First-principles data

Within HSE06, a nitrogen–nitrogen defect pair (NO–NO) in sinoite (Si2N2O) (charge -1, spin 1/2, about Cs symmetry, nucleus: Si with 1 O at 1.62 Å and 3 N at 1.72 to 1.73 Å, 3.14 Å from the atom with the most spin, mean of 2 alike) (remark: this charge is never the stable one; the isotropic part lacks core polarization) is found to have a weakest principal silicon-29 hyperfine coupling of 0.17 MHz, a ²⁹Si hyperfine parameter A2 (principal values ordered by magnitude) of 1.34 MHz and a silicon-29 hyperfine interaction along the principal axis of strongest coupling of 1.53 MHz.
Within HSE06, the carbon self-interstitial adjacent to a vanadium substitutional on silicon in 4H-SiC (P63mc) (4H polytype, charge +1, spin 1, on the quasi-cubic site of Si, about C3v symmetry, nucleus: Si with 4 C at 1.86 to 1.92 Å, 3.93 Å from the atom with the most spin, mean of 3 alike) (remark: the ground state is unsure; the isotropic part lacks core polarization) is found to have a weakest principal silicon-29 hyperfine coupling of -9.39 MHz, a ²⁹Si hyperfine parameter A2 (principal values ordered by magnitude) of -9.61 MHz and a silicon-29 hyperfine interaction along the principal axis of strongest coupling of -14.7 MHz.
Within HSE06, O on N's site next to Si on N's site in beta-Si3N4 (P63/m) (charge -1, spin 1/2, on the N site with 3 Si at a mean 1.74 Å and the N site with 3 Si at a mean 1.74 Å, about C1 symmetry, nucleus: Si with 3 N at 1.75 to 1.78 Å, with the most spin) (remark: the isotropic part lacks core polarization) is found to have a weakest principal silicon-29 hyperfine coupling of -1011 MHz, a ²⁹Si hyperfine parameter A2 (principal values ordered by magnitude) of -1012 MHz and a silicon-29 hyperfine interaction along the principal axis of strongest coupling of -1157 MHz.
A sulfur–sulfur defect pair (SSi–SSi) in Si (charge +1, spin 1/2, about D3d symmetry, nucleus: Si with 4 Si at 2.35 to 2.36 Å, 4.47 Å from the atom with the most spin, mean of 6 alike) was studied in HSE06 (remark: probably depends on the cell's size; sensitive to the k-mesh; rough, as it's sensitive to the k-mesh; the isotropic part lacks core polarization), where its weakest principal silicon-29 hyperfine coupling equals -9.10 MHz, its ²⁹Si hyperfine parameter A2 (principal values ordered by magnitude) equals -9.23 MHz and its silicon-29 hyperfine interaction along the principal axis of strongest coupling equals -9.27 MHz.
Si on Hf's site next to Si on Hf's site in HfSiO4 (I41/amd) (charge +2, spin 1, about C1 symmetry, nucleus: Si with 4 O at 1.60 to 1.71 Å, part of the defect, 7.06 Å from the atom with the most spin) was studied in HSE06 (remark: the isotropic part lacks core polarization), where its weakest principal silicon-29 hyperfine coupling equals 0.04 MHz, its ²⁹Si hyperfine parameter A2 (principal values ordered by magnitude) equals 0.07 MHz and its silicon-29 hyperfine interaction along the principal axis of strongest coupling equals -0.11 MHz.